reaction Ta((CH3)3CN)(N(CH3)2)2(NH2)* + H* → Ta((CH3)3CN)(N(CH3)2)(NH2)* + HN(CH3)2* on N-terminated ε-TaN(10-11) | r²SCAN+rVV10//rev-vdW-DF2 (remark: this method puts whole depositions too far uphill) | reaction energy at infinite separation of the adsorbed species: -0.40 eV
H-transfer step from adsorbed CCHCCHO to the Ru(10$\bar{1}$1) surface, CCHCCHO* → CCHCCO* + H* | rev-vdW-DF2 (remark: not checked against measurements) | reaction energy at infinite separation of the adsorbed species: -0.08 eV
the reaction SiH3OC(CF3)(CHC(CF3)(O))* → SiH2OC(CF3)(CHC(CF3)(O))* + H* on Ir(111) | RPBE//rev-vdW-DF2 (remark: not checked against measurements; a pose with a barely broken bond is lower) | reaction energy at infinite separation of the adsorbed species: -1.05 eV
reaction CH$_{3}$C(O)CC(CH$_{2}$)O* + O* → CH$_{3}$C(O)CC(CH)O* + OH* on the Mo(110) surface | r²SCAN+rVV10//rev-vdW-DF2 (remark: not checked against measurements) | reaction energy at infinite separation of the adsorbed species: 0.80 eV
the reaction SiH2I* → SiH2* + I* on Si-terminated tetragonal WSi2(112) | optB88-vdW//rev-vdW-DF2 (remark: not checked against measurements) | reaction energy at infinite separation of the adsorbed species: -0.48 eV
H loss from CH$_{2}$C* to give CHC* and H* on Si-terminated C49-TiSi$_{2}$(021) (a axis shortest, b axis longest) | optB88-vdW//rev-vdW-DF2 (remark: not checked against measurements) | reaction energy at infinite separation of the adsorbed species: 0.04 eV
bare W(110), reaction Hf(NMe2)4 → Hf(NMe2)3* + NMe2* (Hf(NMe2)4 = tetrakis(dimethylamido)hafnium) at a full inhibitor layer of 1,3-diisopropylimidazol-2-ylidene (bound by IiPr → C9H15N2* + ½ H2; 1.3 per nm²), 1.48 nm² cell | optB88-vdW//r²SCAN+rVV10 (remark: not checked against measurements) | energy change of reaction from isolated reactants to adsorbed products: -0.98 eV
H-transfer step from adsorbed NH$_{2}$NH to the Rh(211) surface, NH$_{2}$NH* → NHNH* + H* | RPBE//rev-vdW-DF2 (remark: not checked against measurements) | reaction energy at infinite separation of the adsorbed species: 0.01 eV
HCl_ad → Cl_ad + H_ad on MoSi$_{2}$(112) (tetragonal, Si termination, preadsorbed N at 9.7 nm⁻²), 1.24 nm² cell | rev-vdW-DF2 (remark: not checked against measurements; the surface itself rearranges; an adsorbed state may be short-lived; only a state on top of the layer, and a chemisorbed one may have been missed; the layer rearranges into a lower form than its reference; the layer has a lower arrangement that the search missed; may include a further rebuilding of the surface) | reaction energy at infinite separation of the adsorbed species: -2.15 eV
Si$_{2}$H$_{6}$* → 2 SiH$_{3}$* on the Si-terminated PtSi(011) surface (b < a < c) | r²SCAN+rVV10//rev-vdW-DF2 (remark: not checked against measurements) | reaction energy at infinite separation of the adsorbed species: -1.85 eV
reaction iPr-amd* → CH3CH(CH2)NC(CH3)NCH(CH3)CH3* + H* on Al/Ni-terminated NiAl(110), iPr-amd: N,N'-diisopropylacetamidinate | optB88-vdW//rev-vdW-DF2 (remark: not checked against measurements) | reaction energy at infinite separation of the adsorbed species: 0.50 eV
amorphous silicon nitride with excess silicon and 13 at.% incorporated H (SiN:H, simulated as Si$_{52}$N$_{56}$H$_{16}$), reaction Si-Si + H2O → Si-OH + H-Si of one molecule with one Si-Si bond, at one 2.5 Å bond picked as typical, with the attacked Si bonded to 3 N and 1 Si, and the leaving Si to 3 N and 1 Si at angles of 81°, 109° and 133° to the bond | PBE0-D3(BJ) on r²SCAN+rVV10 geometries (remark: the same calculation in r2SCAN+rVV10 missed its lab check on reaction energies; the glass is a bond-switching model; the attacked bond doesn't fully break) | reaction energy ΔE referenced to the isolated molecule and the bare glass, negative if favorable: -0.49 eV